DFT results

When La2MgS4 (lanthanum magnesium sulfide) (space group Pnma) is calculated with r2SCAN+rVV10, the calculated Eg is 3.17 eV.

We ran DFT (r2SCAN) on K3Pd2O4 (potassium palladium oxide) (space group Cmcm) and found that its formation enthalpy is -1.16 eV/atom.